First-principles data

Within RS-DDH, Cd<sub>3</sub>Hg<sub>2</sub>Zn<sub>3</sub>S<sub>8</sub> (space group P3m1, #156) (1.5 GPa) is found to have a calculated band gap of 1.75 eV.
Ca3AsIBr2 (space group P4/mmm) was studied in rMS-RPBEl, where its calculated band gap equals 1.91 eV.
Within hybrid DFT (HSE06), ordered Sc<sub>0.5</sub>Al<sub>0.5</sub>N (space group Pmmn, #59) (uniaxial strain ε = +1.5% along [100]) is found to have a calculated band gap of 2.00 eV.
Within hybrid DFT (HSE06), Ti5Cu (space group Cmmm) is found to have a calculated band gap of 0.00 eV.
Within r2SCAN+rVV10, RbScGeCl6 (space group P312) (ε_biax = -2.25% in the (10-10) plane) is found to have a calculated band gap of 3.35 eV.
3R-ZrCl<sub>2</sub> (space group R3m, #160) was studied in TPSSh, where its calculated band gap equals 1.37 eV.
Within hybrid DFT (HSE06), La<sub>3</sub>Zn<sub>2</sub>Al (space group P4/mmm, #123) is found to have a calculated band gap of 0.00 eV.
MgVCl<sub>6</sub> (space group R-3, #148) (lattice fixed to that of MgCrCl<sub>6</sub>) was studied in r2SCAN+SOC, where its calculated band gap equals 0.00 eV.
Within r2SCANh, Mg2Zn5STe6 (space group R3m) is found to have a calculated band gap of 1.51 eV.
Within hybrid DFT (HSE06), Sc<sub>2</sub>Rh<sub>3</sub>In<sub>2</sub> (space group R-3m, #166) is found to have a calculated band gap of 0.00 eV.
Sn<sub>2</sub>S<sub>2</sub>SeTe (space group P3m1, #156) was studied in rMS-RPBEl, where its calculated band gap equals 0.00 eV.
Within SCAN, BaCa<sub>2</sub>Mg (space group Fm-3m, #225) is found to have a calculated band gap of 0.00 eV.